Calculated properties

amorphous SiC0.613 (2.430 g/cc); r2SCAN+rVV10 (remark: a learned potential made the glass); E-modulus 171 GPa; average bond length d_avg 2.034 angstrom; energy of formation ΔE_f 0.266 eV/atom; pressure P -6.9 GPa
amorphous SiN0.124 (2.416 g/cc); r2SCAN+rVV10 (remark: a learned potential made the glass); E-modulus 130 GPa; average bond length d_avg 2.255 angstrom; energy of formation ΔE_f 0.0652 eV/atom; pressure P 0.36 GPa
amorphous SiN0.205 (2.592 g/cc); r2SCAN+rVV10 (remark: a learned potential made the glass); E-modulus 137 GPa; average coordination number Z 3.86; average bond length d_avg 2.186 angstrom; energy of formation ΔE_f -0.0459 eV/atom; pressure P 3.3 GPa
amorphous SiN0.099 (2.351 g/cc); r2SCAN+rVV10 (remark: a learned potential made the glass); E-modulus 120 GPa; average bond length d_avg 2.285 angstrom; energy of formation ΔE_f 0.124 eV/atom; pressure P -1.1 GPa
amorphous C:H (20 at.% H, 2.097 g/cc); r2SCAN+rVV10 (remark: a learned potential made the glass); E-modulus 208 GPa; average coordination number Z 3.16; average bond length d_avg 1.442 angstrom; energy of formation ΔE_f 0.404 eV/atom; pressure P 3.5 GPa
amorphous SiC0.282 (2.225 g/cc); r2SCAN+rVV10 (remark: a learned potential made the glass); E-modulus 121 GPa; average bond length d_avg 2.192 angstrom; energy of formation ΔE_f 0.307 eV/atom; pressure P -5.4 GPa
amorphous C60H40 at 2.467 g/cm³; r2SCAN+rVV10 (remark: a learned potential made the glass); E-modulus 378 GPa; average coordination number Z 3.72; average bond length d_avg 1.498 angstrom; energy of formation ΔE_f 0.250 eV/atom; pressure P 27 GPa
amorphous SiB4.188N1.062 (1.791 g/cc); r2SCAN+rVV10 (remark: a learned potential made the glass); E-modulus 130 GPa; average bond length d_avg 1.796 angstrom; energy of formation ΔE_f 0.00941 eV/atom; pressure P -6.1 GPa
amorphous B0.135C0.757N0.108:H (26 at.% H, 2.918 g/cc); r2SCAN+rVV10 (remark: a learned potential made the glass); E-modulus 580 GPa; average coordination number Z 3.78; average bond length d_avg 1.510 angstrom; energy of formation ΔE_f 0.301 eV/atom; pressure P 35 GPa